{"compound": "non-crystalline Si3N4 functionalized with NH2 at 4.3 groups/nm² and NH at 4.3 groups/nm²", "system": "surface N atom (bonded to H and Si, and to C of the adsorbate; 0.4 Å below the adsorbate-free surface's top heavy atom) beside reacted butanal (inserted into a surface Si-N bond), coverage 0.86 per nm²", "method": "r²SCAN ΔSCF on r²SCAN+rVV10 geometries", "remark": "its lab check passed, but had no case like this; one small patch, and a learned potential made the glass; the surface is metastable, as it has a lower form; other products may be lower", "core-level N 1s binding energy (from the vacuum level of the adsorbate-free surface, calibrated to one measured line) [eV]": 402.07, "core-level N 1s binding-energy shift (relative to the substrate's own line) [eV]": 1.05, "initial-state part of the N 1s shift (relative to the substrate's own line) [eV]": 0.48, "final-state (screening) part of the N 1s shift (relative to the substrate's own line) [eV]": 0.57}
{"compound": "a-SiO2 with CH3 bonded to surface Si at 4.1 groups/nm²", "system": "N atom (in a molecule with no bond to the surface; bonded to 2 C and Zr; one of 3 alike) of intact adsorbed ZrCp(NMe2)3, coverage 0.69 per nm²", "method": "PBEsol ΔSCF on r²SCAN+rVV10 geometries", "remark": "its lab check passed, but had no case like this; one small patch, and a learned potential made the glass", "core-level N 1s binding energy (from the vacuum level of the adsorbate-free surface, calibrated to one measured line) [eV]": 402.20}